formula & symmetry & functional & result \\
\hline
TiGeSi & #44 & HISS & electronic density of states near the Fermi level (within about 0.2 eV) 0.320 states/eV per atom; average electron speed at the Fermi level 8.526 10⁵ m/s \\
Ti2GeC & #160 & r2SCAN meta-GGA & lowest q = 0 optical phonon frequency ν_opt (minus sign if imaginary) 119.7 cm^-1 \\
In4S3SeTe2 & R3m & r2SCAN+D3(BJ) & lowest q = 0 optical phonon frequency ν_opt (minus sign if imaginary) -103.0 cm^-1 \\
ordered SrTe0.75S0.25 & #221 & r2SCAN meta-GGA & formation energy from the elements -2.08 eV per atom \\